Computed values

octafluorocyclobutane adsorbed on bare wurtzite ZnO(10-10), adsorbed as the whole molecule, 0.75 per square nanometre by r²SCAN+rVV10 => closest nonbonded contact between adsorbate F and surface Zn 2.80 Å, largest change in C-F bond length on adsorption 0.016 Å